AgAlS$_2$ (silver aluminum disulfide) (space group No. 33) was studied in r²SCAN+SOC, where its mean electron effective mass equals 0.24 electron masses. Within r2SCAN, Ac$_2$O$_3$ (actinium(III) oxide) (space group No. 164) ((0001)-plane biaxial strain: -2%) is found to have a mean electron effective mass of 0.33 electron masses. NaHgSe (space group C2/m) (+2% uniaxial strain along [001]) was studied in PBEsol (remark: doubtful), where its mean electron effective mass equals 0.21 electron masses. Within HSE06, NaAu$_3$ZrTe$_4$ (space group No. 111) is found to have a mean electron effective mass of 0.57 electron masses.